monoclinic HfO2 (P21/c), Mg on Hf's site next to S on O's site, charge +2, on the O site with 3 Hf at 2.04 to 2.14 Å, atom: Mg with 5 O at 1.94 to 2.17 Å, 1 S at 2.34 Å and 2 Hf at 2.75 to 2.84 Å, part of the defect by PBEsol ΔSCF on r²SCAN geometries (remark: such values missed their lab check, which had only other elements; the frozen core may make Mg's shifts 10 to 20% too large) => core-level Mg 2p binding-energy shift (relative to Mg on Hf's site at charge -2) 0.02 eV
MgO (Fm-3m), pair made of Mg-site Na and a missing O atom, charge -1, atom: Mg with 5 O at 2.12 Å, 2.1 Å from the defect by PBEsol ΔSCF on r²SCAN geometries (remark: such values missed their lab check, which had only other elements; the frozen core may make Mg's shifts 10 to 20% too large) => core-level Mg 2p binding-energy shift (relative to the perfect crystal) -0.74 eV
C (Fd-3m), Mg on C's site next to S on C's site, charge -2, atom: Mg with 9 C at 1.81 to 2.33 Å and 1 S at 2.18 Å, part of the defect by r²SCAN ΔSCF (remark: such values missed their lab check, which had only other elements; one k-point can split like atoms by about 0.3 eV; the frozen core may make Mg's shifts 10 to 20% too large) => core-level Mg 2p binding-energy shift (relative to Mg on C's site at charge -2) 1.38 eV, initial-state part of the Mg 2p shift (relative to Mg on C's site at charge -2) 1.36 eV, final-state (screening) part of the Mg 2p shift (relative to Mg on C's site at charge -2) 0.02 eV
antiferrodistortive SrTiO3, pair made of O-site F and Ti-site Mg, charge -1, on the O site with 2 Ti at 1.96 Å and 4 Sr at 2.76 Å, atom: Mg with 5 O at 1.99 to 2.02 Å and 1 F at 2.00 Å, part of the defect by PBEsol ΔSCF on r²SCAN geometries (remark: such values missed their lab check, which had only other elements; the frozen core may make Mg's shifts 10 to 20% too large) => core-level Mg 2p binding-energy shift (relative to Mg on Ti's site at charge -2) 0.23 eV
anatase TiO2 (I41/amd), Mg on Ti's site next to Y on Ti's site, charge -1, atom: Mg with 6 O at 1.91 to 2.10 Å, part of the defect by PBEsol ΔSCF on r²SCAN geometries (remark: such values missed their lab check, which had only other elements; the frozen core may make Mg's shifts 10 to 20% too large) => core-level Mg 2p binding-energy shift (relative to Mg on Ti's site at charge -2) 0.17 eV
c-BN, pair made of B-site Mg and a missing N atom, charge 0, atom: Mg with 3 N at 1.91 Å and 3 B at 2.36 Å, part of the defect by r²SCAN ΔSCF (remark: such values missed their lab check, which had only other elements; the frozen core may make Mg's shifts 10 to 20% too large) => core-level Mg 2p binding-energy shift (relative to Mg on B's site at charge -1) 1.47 eV, initial-state part of the Mg 2p shift (relative to Mg on B's site at charge -1) 1.60 eV, final-state (screening) part of the Mg 2p shift (relative to Mg on B's site at charge -1) -0.13 eV
monoclinic ZrO2 (P21/c), pair made of Zr-site Mg and Zr-site Mg, charge -2, atom: Mg with 6 O at 2.06 to 2.34 Å, part of the defect by HSE06 ΔSCF on r²SCAN geometries (remark: such values missed their lab check, which had only other elements; the frozen core may make Mg's shifts 10 to 20% too large) => core-level Mg 2p binding-energy shift (relative to Mg on Zr's site at charge -2) 0.10 eV
4H-SiC (P63mc), pair made of a C-on-Si antisite defect and Si-site Mg, 4H polytype, charge -2, on the Si site with 4 C at 1.88 to 1.89 Å, atom: Mg with 4 C at 2.08 to 2.12 Å, part of the defect by r²SCAN ΔSCF (remark: such values missed their lab check, which had only other elements; the frozen core may make Mg's shifts 10 to 20% too large) => core-level Mg 2p binding-energy shift (relative to Mg on Si's site at charge -2) 0.04 eV, initial-state part of the Mg 2p shift (relative to Mg on Si's site at charge -2) 0.05 eV, final-state (screening) part of the Mg 2p shift (relative to Mg on Si's site at charge -2) -0.01 eV